First-principles data

LuScAl2O6 (P21/c) by DFT-PBEsol => effective mass of electrons 0.41 m_0